First-principles data

[r2SCAN] zinc blende boron nitride (space group F-43m), carbon–vacancy pair moving on the nitrogen sublattice, q = 0: ΔEm for 3D migration = 7.31 eV, highest transition-state energy among solute hops = 6.89 eV
[r²SCAN+rVV10] RbTaOBr4 (space group C2): heat of formation = -1.8 eV per atom
[r2SCAN] SrCuSn2 (space group Cmcm), dilute Bi solute (remark: it replaces Sn): solution energy at the solubility limit = 0.36 eV, volume difference relative to the pure host = 6.6 Å³ per solute atom
[r²SCAN+rVV10 with HSE06 band edges] In2Te2Se (space group Cc), cobalt-for-indium substitution (Co_In), 4a position with (x, y, z) = (0.05, 0.26, 0.51): emission linewidth at 300 K for electron capture by the 0 charge state = 0.23 eV
[r²SCAN+rVV10 with HSE06 band edges] AgCuCdGeSe4 (space group I-4), Mg on Cu's site, in the growth that favours it most: formation energy E_f of the defect with charge +1 for a Fermi level at the top of the valence band = -0.10 eV, formation energy E_f of the defect with charge 0 for a Fermi level at the top of the valence band = 0.71 eV
[r²SCAN with HSE06 band edges] CuGa3As2Se2 (space group P-4m2), copper-site vacancy (V_Cu), at the chemical potential limit most favorable to the defect: defect formation enthalpy with the Fermi energy at midgap = 0.16 eV
[r2SCAN] Ca7Ni4Sn13 (space group P4/m), (100) face, Ca-terminated, with Ca and Sn beneath and, on the other side, Sn-terminated, with CaSn beneath: surface energy γ̄ (mean of top and bottom surfaces) = 0.80 J m⁻², mean tensile surface stress τ (in-plane average) = 0.8 N/m
[r²SCAN+U] Ba3Mo2O2(PO4)4 (space group P-1), (010) face, O-terminated, with O and Ba2O2 beneath: on-site magnetic moment μ of the outermost Mo atoms = 0.44 Bohr magnetons
[r2SCAN] TlYbS2 (space group R-3m), (0001) face, terminated by a half layer of Tl, with S beneath: mean of the two principal surface stresses (tension positive) = 0.3 N/m
[HSE06] monoclinic gallium oxide, nitrogen-for-oxygen substitution neighboring a sulfur-for-oxygen substitution (N_O–S_O) (remark: N_O–S_O(+5) may not be converged; the host may rearrange around N_O–S_O(+5); shallow levels aren't counted): most positive stable charge state = 5 e
[r2SCAN] CsUVO6 (space group P21/c), (001) face, O-terminated, with O and U beneath: position of filled surface states above the valence band edge = 0.20 eV, mean of the two principal surface stresses (tension positive) = 0.1 N/m
[r2SCAN] Ti2NbSi6 (space group C222), (010) surface, ending in half a plane of Nb over 2 Si: surface energy = 2.1 J m⁻²
[r2SCAN] BaNi2Si2 (space group Cmcm), (001) face, terminated by a half layer of Ba, with Si beneath: surface energy = 0.8 J m⁻²
[DD-RSH-CAM] ruthenium aluminum silicide (Ru3Al2Si3) (space group P-1), substitutional Dy impurity at the Ru site, site 2i at 0.04 0.29 0.42 (remark: further charges may be stable; 4f levels left out): (+1/0) level relative to the valence band maximum = 0.05 eV, donor ionization energy (+1/0) = 0.37 eV, acceptor ionization energy (0/-1) = 0.10 eV, (0/-1) level's depth below the conduction band minimum = 0.32 eV
[r2SCAN] LaMg2 (space group P63/mmc), (10-11) face, terminated by 2 Mg, with Mg beneath and, on the other side, La-terminated, with LaMg beneath: surface energy γ̄ (mean of top and bottom surfaces) = 0.89 J m⁻², mean tensile surface stress τ (in-plane average) = 0.5 N/m
[r2SCAN] ZrCuGa (space group P63/mmc), (10-12) face, CuGa-terminated, with 2 Zr beneath: change in distance of the outermost Cu atoms from the slab midplane on relaxation = -0.43 Å, change in distance of the outermost Ga atoms from the slab midplane on relaxation = -0.21 Å